Formula; Space group; Functional; Theoretical VBM–CBM gap [eV]
InPS3Se; P1; hybrid DFT (HSE06); 3.27